DFT results

[transition-state theory on RPBE//r2SCAN+rVV10] clean (110) facet of GaAs, etch step HF(g) → F (on 1 Ga) + H (on 1 As) (HF splitting its H-F bond, starting over Ga and As), 1.35 nm² cell (remark: not checked against measurements): log10 of the rate of crossing the barrier in s⁻¹ (from the gas at 1 Torr, per free site, 250 °C) = 2.2, log10 of the rate of crossing the barrier in s⁻¹ (from the gas at 1 Torr, per free site, 600 °C) = 2.5, log10 of the rate constant of crossing the barrier in s⁻¹ (from the adsorbed state, 25 °C) = 8.3, log10 of the rate constant of crossing the barrier in s⁻¹ (from the adsorbed state, 250 °C) = 10.0
[RPBE//rev-vdW-DF2] elementary step Ti(CH₃)I₃(ads) + H(ads) → TiI₃(ads) + CH₄(ads) on the Al-terminated (110) surface of Al₃Ti (remark: this method puts whole depositions too far uphill): reaction energy (each species adsorbed separately) = -0.84 eV
[r2SCAN+rVV10//rev-vdW-DF2] CCHCHC(O)CHC adsorbed on the Mo(110) surface (remark: the same calculation in rev-vdW-DF2 missed its lab check): formation energy (against CH4(g), H2O(g) and H2(g)) = 4.86 eV
[LAK on r2SCAN geometries] amorphous Ga-Zn oxide (Ga:Zn = 1:2), Ga atom (bonded to 4 O; 3.68 Å from the defect) at an O vacancy (charge +2; the missing O was bonded to 4 Zn; nearest metals Zn at 2.1 Å, Zn at 2.4 Å, Zn at 2.5 Å, Zn at 2.9 Å and Ga at 3.0 Å) (remark: such values missed their lab check; a learned potential made the glass; includes a lasting rearrangement of the glass): quadrupole coupling C_Q of ⁷¹Ga = 18.4 MHz
[RPBE//rev-vdW-DF2] CH₃NHCH₂* → CH₃NHCH* + H* on Ru(0001) (remark: not checked against measurements): reaction energy (each species adsorbed separately) = -0.18 eV
[r2SCAN+rVV10] clean (111) surface of copper, (cyclopentadienyl)tris(dimethylamido)hafnium adsorbed on a full inhibitor layer of diethyl sulfide (bound by Et2S → C4H9S* + ½ H2; 2.7 per nm²), less one molecule per cell,, 1.48 nm² cell (remark: not checked against measurements): molecular adsorption energy (negative if bound) = -0.99 eV
[hybrid DFT (HSE06)] ZrO2 (space group Pca21), P on Zr's site (remark: this method missed its lab check): highest stable charge = 1 e, lowest stable charge = -1 e
[ωB97X-D3(BJ)] gaseous AlMe(OMe)2⁺, doublet, cation of: dimethoxo(methyl)aluminium: lowest Hirshfeld spin population on one methoxo ligand = 0.02, highest Hirshfeld spin population on one methoxo ligand = 0.96
[hybrid DFT (HSE06)] HfO2 (space group Pca21), interstitial O, charge +1, spin 1/2, about C1 symmetry, nucleus: O with 1 O at 1.32 Å and 2 Hf at 2.14 to 2.19 Å, part of the defect and with the most spin (remark: this charge is never the stable one; the electron may be partly the host's own; the sign means little, as η is near 1): quadrupole coupling eQVzz/h of ¹⁷O = -12.9 MHz, field-gradient asymmetry η = 0.98
[r2SCAN + Boltzmann transport with a constant mean free path] La₂Ir₇ (space group #166), r2SCAN structure (remark: not checked against measurements): transverse orbital magnetoresistance Δρ/ρ (averaged over three axes, with field times mean free path at 100 T nm) = 5.2 %, transverse orbital magnetoresistance Δρ/ρ (averaged over three axes, with field times mean free path at 1000 T nm) = 98 %, longitudinal orbital magnetoresistance Δρ/ρ (averaged over three axes, with field times mean free path at 100 T nm) = 2.5 %, longitudinal orbital magnetoresistance Δρ/ρ (averaged over three axes, with field times mean free path at 1000 T nm) = 31 %
[LAK on r2SCAN geometries] amorphous oxide of In and Ga in the atomic ratio 2:1, O atom (of a hydroxyl; neighbours Ga at 1.91 Å (which has 5 O), In at 2.32 Å (6 O); H at 0.973 Å; 0.97 Å from the defect) at interstitial H (charge +1; as a hydroxyl; nearest metals Ga at 2.4 Å, In at 2.7 Å, Ga at 2.8 Å, Ga at 3.0 Å and In at 3.2 Å) (remark: such values missed their lab check; a learned potential made the glass): quadrupole coupling C_Q of ¹⁷O = 7.21 MHz, field-gradient asymmetry η = 0.76
[DFT (r2SCAN)] interstitial H near the interface of amorphous ZrO2 on amorphous Al2O3, 0.6 Å into the amorphous Al2O3 from interface 1, bonded to 1 O at charge +1, bonded to 1 Al + 1 Zr at charge -1 (remark: one site in one model; a metastable level in HSE06; the H stays a proton, with its electrons on the stack's own atoms; the same calculation in HSE06 missed its lab check): transition level above valence band of amorphous ZrO2 (+1/0) = 3.83 eV, transition level above valence band of amorphous ZrO2 (0/-1) = 2.21 eV
[r2SCAN+rVV10] AlMe2Cl adsorbed on W(110), with half a layer of O in threefold hollows (2×1), coverage 0.88 per nm², reacted: split into AlCH3Cl (on O) and CH3 (on W), 1 Al-C bond opened (remark: not checked against measurements; counts from the monomer, though the vapour can be largely dimers; other products may be lower): reactive adsorption energy from the gas (negative if exothermic) = -2.40 eV
[HSE06-D3(BJ)//r2SCAN+rVV10] amorphous SiO₂ with 4.1 OH/nm², reaction [C2F3O2]* + Hf(NMe2)4 → NMe2* + [C2F3O2]Hf(NMe2)3 (Hf(NMe2)4 = tetrakis(dimethylamido)hafnium) at a full inhibitor layer of CF3COOH (bound by CF3COOH + OH* → C2O2F3* + H2O; 3.4 per nm²), 1.45 nm² cell (remark: not checked against measurements; a higher saddle may lie on the way; from a constrained structure, not a true saddle; one patch of a glass that a learned potential made; the slab has a lower form): transition-state energy (relative to the separated reactants) = -0.28 eV
[r2SCAN+rVV10] TiN(100) (clean surface), reaction HfCp2Me2 → C12H15Hf* + H* (by C-H scission, with the H going to the surface's N; HfCp2Me2 = bis(cyclopentadienyl)dimethylhafnium), 1.16 nm² cell (remark: this method missed its lab check on barriers): activation barrier (from the adsorbed state) = 0.97 eV, transition-state energy (relative to the separated reactants) = -0.03 eV
[HISS] an O vacancy near the interface of amorphous Al2O3 on amorphous InGaZnO4, 2.0 Å into the amorphous Al2O3 from interface 2, at a site bonded to 2 Al (remark: one site in one model; shallow levels aren't counted; a lower structure may be missing): stable charge across the gap of amorphous InGaZnO4 = 2 e